Crystal; Space group; Case; Theory; Result
tetragonal lanthanum chromium silicide (LaCr2Si2); I4/mmm, No. 139; uniaxially strained by +1.6% along [110], zero transverse strain; r²SCAN; "density of states within about 0.2 eV of the Fermi level 0.457 states/eV per atom; largest spin moment on one atom 3.499 μB; energy relative to the unstrained cell 2.507 meV/atom; uniaxial stress, positive in tension 2.675 GPa"
hexagonal Hf3Zr3CoBi2 intermetallic; P-62m, No. 189; -; PBEsol; energy of formation -0.42 eV per atom